DFT results

| formula | system | functional | remark | shortest C-Ru distance [Å] | mean Bader charge of the C solute atoms [e] | mean Voronoi volume of the C solute atoms [Å³] |
|---|---|---|---|---|---|---|
| hcp-Ru asymmetric 70° (10 -6 -4 1)/(8 -6 -2 -9) grain boundary with C impurities | energetically lowest configuration sampled, 1.99 solute atoms per square nanometre | r²SCAN | the solute changed the boundary's structure; a lower structure may exist | 2.00 | -0.83 | 10.4 |